When Si on Ga's site with added H near the interface of Si3N4 on the polar faces of GaN (3.3 Å from the Si$_{3}$N$_{4}$/Ga-face GaN(0001) interface (interface 1), on the GaN side) is calculated with r2SCAN (remark: one site in one model; the passivant doesn't stay bonded at the defect; not checked against measurements), the binding energy (positive if bound) relative to interstitial H 4.9 Å into the GaN (Fermi level at the VBM of GaN) is -0.33 eV and the binding energy (positive if bound) relative to interstitial H 4.9 Å into the GaN (Fermi level at mid-gap of GaN) is -0.33 eV.